Simulation summary

1. amorphous In-Zn oxide (In:Zn = 2:1), In atom (bonded to 6 O; 3.01 Å from the defect) at an O vacancy with one H 3.1 Å away (charge -1; as H on metal; the missing O was bonded to 3 In; the metals nearest to the vacant site are In at 1.5 Å, In at 2.1 Å, In at 2.4 Å, Zn at 2.4 Å and In at 3.6 Å): r2SCAN (remark: such values missed their lab check, which had only other elements; a learned potential made the glass; it may ionize in a larger cell; metals trap two of the electrons, and in HSE06 such forms are almost never as stable as charge +1; includes a lasting rearrangement of the glass) QCC C_Q for In-115 131 MHz, asymmetry parameter of the nuclear quadrupole interaction 0.65